Formula & Space group & Case & Method & Remark & Result \\
\hline
decomposition of adsorbed Al(acac)Cl into adsorbed AlCl and adsorbed acetylacetonate on IrAl(110) with Al/Ir termination & - & acac: acetylacetonate & harmonic transition-state theory on rev-vdW-DF2 & this method missed its lab check on barriers; DFT didn't follow the whole path & log10(kf/s⁻¹) at 200 °C -0.8; log10(kf/s⁻¹) at 300 °C 1.8; log10(kf/s⁻¹) at 400 °C 3.7; log10 of the reverse rate constant in s⁻¹ at 300 °C, per site at unit coverages 8.4 \\
MeOH adsorbed on hydroxylated β-Ga2O3(010), with 5.8 terminal OH and 5.8 bridging OH per nm² & - & intact molecule, surface coverage 0.73 nm^-2 & RPBE-D3//r²SCAN+rVV10 & not checked against measurements & adsorption energy E_ads (negative = exothermic) -0.85 eV \\
single Ca interstitial in H-free a-SiOC containing 9% C & - & energetically preferred site of each cell, arithmetic mean over cells & DFT-r2SCAN & not checked against measurements; the glass is a bond-switching model; a charge between them is left out, as it didn't stay on the guest & (2+/0) CTL above the VBM 2.83 eV \\
gas-phase reaction GeH3(NMe2) → GeH4 + MeN=CH2 & - & - & transition-state theory on CCSD(T)//PBE0-D3(BJ) & not checked against measurements & base-10 logarithm of the high-pressure limiting rate constant (in s⁻¹) at 200 °C -23.5; base-10 logarithm of the high-pressure limiting rate constant (in s⁻¹) at 300 °C -17.1; base-10 logarithm of the high-pressure limiting rate constant (in s⁻¹) at 400 °C -12.6 \\
clean (0001) surface of ruthenium & - & tetrakis(dimethylamido)titanium adsorbed on a full inhibitor layer of (dimethylamino)trimethylsilane (bound by SiMe3(NMe2) → SiC5H14N* + ½ H2; 1.9 per nm²), less one molecule per cell,, surface cell area 1.57 nm² & r²SCAN+rVV10 & - & shortest N–Ru distance between the molecule and the surface (N in the molecule, Ru in the surface) 2.18 Å; shortest Ti–Ru distance between the molecule and the surface (Ti in the molecule, Ru in the surface) 2.72 Å; vertical position of the precursor's Ti atom relative to the topmost non-hydrogen atom of the unperturbed layer, positive above -2.2 Å; total Bader charge of the adsorbed molecule -0.13 e \\
a-InGaZnO (In:Ga:Zn = 4:2:3) & - & O atom (bonded to 2 In and 2 Zn; 3.72 Å from the defect) at interstitial H (charge -1; as a hydroxyl; nearest metals In at 2.4 Å, In at 2.5 Å, Ga at 2.9 Å, Ga at 2.9 Å and In at 3.1 Å) & LAK on r²SCAN geometries & such values missed their lab check; a learned potential made the glass; it may ionize in a larger cell; metals trap two of the electrons, and in HSE06 such forms are almost never as stable as charge +1; includes a lasting rearrangement of the glass & ¹⁷O NMR quadrupolar coupling parameter C_Q 2.01 MHz \\
gaseous dichlorobis(cyclopentadienyl)hafnium (HfCp2Cl2) & - & Hf atom (bonded to 2 Cl and 10 C), molecule in isolation & r²SCAN on r²SCAN+rVV10 geometries & - & net Bader charge of the hafnium atom in the ground state 2.19 e; Bader charge of Hf with the core hole (hole charge included) 2.08 e \\
Si-site Cu in the (112)[1-10] symmetric tilt GB of MoSi2 (C11b) & - & segregant areal density 1.22 nm^-2 & RPBE & not checked against measurements & most-stable-site segregation energy, bulk MoSi2 same-site reference, negative when bound -0.55 eV \\
protonolysis reaction SiHCl3(g) + H2O2(g) → SiHCl2OOH(g) + HCl(g) & - & - & ωB97M-V//ωB97X-D3(BJ) & - & Eckart tunneling correction factor for the highest transition state at 100 °C 1.2; Eckart tunneling correction factor for the highest transition state at 200 °C 1.1; Eckart tunneling correction factor for the highest transition state at 300 °C 1.1; Eckart tunneling correction factor for the highest transition state at 400 °C 1.1 \\
dissociative (e,2e) reaction of gas-phase MnOBr2 leading to neutral MnOBr and the Br⁺ ion & - & - & ωB97M-V//ωB97X-D3(BJ) & not checked against measurements; spin-contaminated & thermodynamic threshold energy at 0 K 13.73 eV \\
Mo3B2 & P4/mbm & - & optB88-vdW//rev-vdW-DF2 & not checked against measurements & formation enthalpy at 298 K including harmonic vibrational contributions -0.355 eV atom⁻¹ \\
gas-phase reaction MoCl3(OH)2 → MoCl2(OH)2 + Cl & - & - & a collision-limit estimate on PBE0-D3(BJ) & not checked against measurements & log10(k∞,max/s⁻¹) at 200 °C -9.6; log10(k∞,max/s⁻¹) at 300 °C -5.0; log10(k∞,max/s⁻¹) at 400 °C -1.7 \\
Ti(OMe)4 adsorbed on bare C54-TiSi2(001) & - & coverage 0.64 per nm², intact & r²SCAN+rVV10 & the thin slab distorts; the surface is metastable, as it has a lower form; a bond of the surface opens & Q_Bader(adsorbate), net -0.66 e; adsorbate-induced work function change -0.31 eV \\
hydrogen impurity in the Σ = 5 (001) twist grain boundary of bcc molybdenum & - & interstitial site, solute coverage 2.01 atoms/nm² & r²SCAN + Landauer transport & this method missed its lab check on pure metals' clean boundaries; may not be converged & impurity-induced excess boundary resistance (resistance × area) 0.090 fΩ m²; ASR (area-specific resistance) 1.21 fΩ m²; mean reflection coefficient for electrons 59.9 %; area-normalized Landauer conductance 0.4959 ×10¹⁵ S/m² \\
vapor-phase elimination of atomic F from NiFCl to give NiCl & - & - & CCSD(T)//ωB97X-D3(BJ) & not checked against measurements & bond cleavage energy at 0 K 4.88 eV \\
reaction SiCl* → Cl* + Si* on Si-terminated NiSi2(111) & - & - & harmonic transition-state theory on optB88-vdW//rev-vdW-DF2 & the same calculation in rev-vdW-DF2 missed its lab check on barriers; the barrier may be too low, as DFT didn't follow the whole path & log10(kf/s⁻¹) at 200 °C 8.9; log10(kf/s⁻¹) at 300 °C 9.5; log10(kf/s⁻¹) at 400 °C 10.0; log10 of the reverse rate constant in s⁻¹ at 300 °C, per site at unit coverages 4.6 \\